r²SCAN+rVV10 gives Pr2(C2O4)3·6H2O (space group P-1) an elastic stiffness constant C24 of -3.4 GPa, an elastic stiffness constant C25 of -2.3 GPa, an elastic stiffness constant C26 of 2.1 GPa, an elastic stiffness constant C34 of 19.0 GPa, an elastic stiffness constant C35 of -7.9 GPa and an elastic stiffness constant C36 of 1.7 GPa.
r2SCAN predicts that Pd5AlP (space group P4/mmm) has an elastic stiffness constant C11 of 257 GPa, an elastic stiffness constant C12 of 174 GPa, an elastic stiffness constant C13 of 130 GPa, an elastic stiffness constant C33 of 288 GPa, an elastic stiffness constant C44 of 69.4 GPa and an elastic stiffness constant C66 of 112 GPa.
r2SCAN gives CaTaO₂N (space group I4/mcm) an elastic stiffness constant C11 of 312 GPa, an elastic stiffness constant C12 of 125 GPa, an elastic stiffness constant C13 of 111 GPa, an elastic stiffness constant C33 of 528 GPa, an elastic stiffness constant C44 of 126 GPa and an elastic stiffness constant C66 of 151 GPa.
r²SCAN+rVV10 predicts that C₁₁H₉CeN₂O₇ (space group P1̄) has an elastic stiffness constant C44 of 6.4 GPa, an elastic stiffness constant C55 of 25.5 GPa, an elastic stiffness constant C66 of 6.2 GPa, an elastic stiffness constant C14 of -2.8 GPa, an elastic stiffness constant C15 of -3.8 GPa and an elastic stiffness constant C16 of 0.3 GPa.
r²SCAN+rVV10 gives Y₆GeTe₃Se₂ (space group C2/m) an elastic stiffness constant C11 of 126 GPa, an elastic stiffness constant C12 of 36.1 GPa, an elastic stiffness constant C13 of 52.6 GPa, an elastic stiffness constant C22 of 126 GPa, an elastic stiffness constant C23 of 52.4 GPa and an elastic stiffness constant C33 of 113 GPa.
r2SCAN gives Rb₂PdF₆ (space group P6₃mc) an elastic stiffness constant C11 of 44.3 GPa, an elastic stiffness constant C12 of 17.0 GPa, an elastic stiffness constant C13 of 16.2 GPa, an elastic stiffness constant C33 of 37.0 GPa and an elastic stiffness constant C44 of 11.8 GPa.
r2SCAN gives Bi2SiO5 (space group Cmc21) an elastic stiffness constant C11 of 128 GPa, an elastic stiffness constant C12 of 62.7 GPa, an elastic stiffness constant C13 of 24.8 GPa, an elastic stiffness constant C22 of 149 GPa, an elastic stiffness constant C23 of 27.4 GPa and an elastic stiffness constant C33 of 167 GPa.
r2SCAN predicts that Rh2ZrSn (space group I4/mmm) has an elastic stiffness constant C11 of 243 GPa, an elastic stiffness constant C12 of 156 GPa, an elastic stiffness constant C13 of 158 GPa, an elastic stiffness constant C33 of 267 GPa, an elastic stiffness constant C44 of 69.6 GPa and an elastic stiffness constant C66 of 127 GPa.
r²SCAN+rVV10 gives C₁₆H₂₂N₁₀O₁₀ (space group P1̄) an elastic stiffness constant C44 of 12.8 GPa, an elastic stiffness constant C55 of 4.9 GPa, an elastic stiffness constant C66 of 2.3 GPa, an elastic stiffness constant C14 of -0.4 GPa, an elastic stiffness constant C15 of -1.4 GPa and an elastic stiffness constant C16 of -0.8 GPa.
r2SCAN gives Na₂Ba₆Si₄O₁₅ (space group P2₁/c) an elastic stiffness constant C11 of 151 GPa, an elastic stiffness constant C12 of 59.8 GPa, an elastic stiffness constant C13 of 52.2 GPa, an elastic stiffness constant C22 of 136 GPa, an elastic stiffness constant C23 of 47.0 GPa and an elastic stiffness constant C33 of 141 GPa.
r²SCAN+rVV10 predicts that AuAsTe (space group P1̄) has an elastic stiffness constant C11 of 119 GPa, an elastic stiffness constant C12 of 15.1 GPa, an elastic stiffness constant C13 of 47.0 GPa, an elastic stiffness constant C22 of 63.0 GPa, an elastic stiffness constant C23 of 12.7 GPa and an elastic stiffness constant C33 of 75.2 GPa.
r2SCAN predicts that Lu₇Ni₂Te₂ (space group Imm2) has an elastic stiffness constant C44 of 34.0 GPa, an elastic stiffness constant C55 of 37.5 GPa and an elastic stiffness constant C66 of 50.5 GPa.